Simulation summary

## Ga3Al2N4P (space group R3m), +1% biaxial strain in the (10-10) plane
v2-sregTM results
density of states within about 0.2 eV of the Fermi level: 0.066 states/eV per atom

## AuPdPtMg (space group Pmmm)
HSE06 results
density of states within about 0.2 eV of the Fermi level: 0.391 states/eV per atom
mean Fermi velocity: 6.854 10⁵ m/s

## Pd2PtSi2 (space group P4/mbm)
LDA (VWN) results
density of states within about 0.2 eV of the Fermi level: 0.194 states/eV per atom

## Bi2La3Se (space group Immm)
HSE06 results
density of states within about 0.2 eV of the Fermi level: 0.291 states/eV per atom

## Ti2MoNi (space group Fm-3m)
AM05 results
density of states within about 0.2 eV of the Fermi level: 0.521 states/eV per atom
mean Fermi velocity: 3.490 10⁵ m/s

## RhSi (space group P21/c)
r2SCAN+SOC results
density of states within about 0.2 eV of the Fermi level: 0.089 states/eV per atom

## VTiS3Se (space group Cm)
r2SCAN+rVV10 results
density of states within about 0.2 eV of the Fermi level: 0.330 states/eV per atom
spin polarisation near the Fermi level: 76.48 %
largest spin moment on one atom: 1.196 μB

## Ag5MgSr (space group I-4m2), +1.5% uniaxial strain along [001], other dimensions held
optB88-vdW results
density of states within about 0.2 eV of the Fermi level: 0.382 states/eV per atom

## Nb5TiC3 (space group R3)
PBEsol results
density of states within about 0.2 eV of the Fermi level: 0.622 states/eV per atom

## TaNb2Au6 (space group R-3m), at 8 GPa
LDA (VWN) results
density of states within about 0.2 eV of the Fermi level: 0.288 states/eV per atom

## RhAl7 (space group P4/mmm)
LDA results
density of states within about 0.2 eV of the Fermi level: 0.330 states/eV per atom

## Ga6AuLa (space group P4/mmm), +2% biaxial strain in the (100) plane
HSE06 results
density of states within about 0.2 eV of the Fermi level: 0.193 states/eV per atom
energy relative to the unstrained cell: 5.873 meV/atom
mean in-plane stress, positive in tension: 1.612 GPa

## Al2Pt5Gd (space group I4/mmm)
LDA+U+SOC results
density of states within about 0.2 eV of the Fermi level: 0.236 states/eV per atom
largest spin moment on one atom: 6.846 μB
largest orbital moment on one atom, in size: 0.013 μB

## TiTaSi2As2 (space group P4mm), on the lattice of TaVSi2As2
MS-PBEl results
density of states within about 0.2 eV of the Fermi level: 0.251 states/eV per atom

## W3TiCN3 (space group Pmm2)
r2SCAN+SOC results
density of states within about 0.2 eV of the Fermi level: 0.259 states/eV per atom

## GaLiNiCa (space group R3m), on the lattice of SrNiLiGa
PBEsol results
density of states within about 0.2 eV of the Fermi level: 0.652 states/eV per atom